First-principles data

When substitutional Hf_Zr defect at the (110) 180° domain wall of Pca2_1 Hf₀.₅Zr₀.₅O₂ (with the tetragonal pattern reversed and the polar layers in register, cations ordered in planes that alternate along c, charge 0, defect at (0.5, 0, 0.5) of the non-polar parent's cell, one defect per 74 Å² of wall) is calculated with r2SCAN+rVV10, the distance from Hf to its nearest bonded neighbour at the lowest-energy domain-wall site is 2.04 Å, the Bader charge on Hf at the lowest-energy domain-wall site is 2.73 e, the shortest bond length of Hf in the energetically favored domain is 2.03 Å and the Bader charge of Hf in its preferred domain is 2.73 e.